According to r2SCAN+rVV10 + SOC, Ga vacancy (V_Ga) in an unsupported GaTe monolayer (remark: such values missed their lab check) has a transition level above valence band (-1/-2) of 2.28 eV, a transition level below conduction band (-1/-2) of -0.56 eV and a transition level relative to the vacuum level (-1/-2) of -3.13 eV. At the DD-r2SCAN level, a Fe atom occupying a Si lattice site in beta-silicon nitride [P6_3/m] (net spin 4 μB at charge 0 and 5 μB at charge -1) (remark: the spin is unsure; may be a broken-symmetry spin state) shows a transition level above valence band (0/-1) of 1.26 eV and a transition level below conduction band (0/-1) of 5.69 eV.